DFT results

| compound | symmetry | theory | result |
|---|---|---|---|
| Cs4Sb2I3Cl9 | #38 | HSEsol | calculated energy band gap 0.73 eV |
| skutterudite LaOs4Sb12 | - | r²SCAN | magnetization M 0.00 μB/atom |
| FeAuF6 | #148 | r²SCAN+U | formation energy -1.81 eV per atom |
| cubic potassium hexabromopalladate(IV) | - | r²SCAN with spin-orbit coupling | valley splitting energy at the top of the valence band with the r2SCAN meta-GGA 0.000 meV |
| CsPbO(CO3) | #1 | r²SCAN+rVV10 | calculated energy band gap 1.66 eV |
| V4B5C | #63 | GGA-PBE | formation energy -0.72 eV per atom |
| RbKMnF6 | #216 | r²SCAN+U | crystal density 2.93 g/cm³; energy above the convex hull of competing phases 48 meV per atom |
| Hf2SnO6 | #14 | r²SCAN | formation energy -3.10 eV per atom |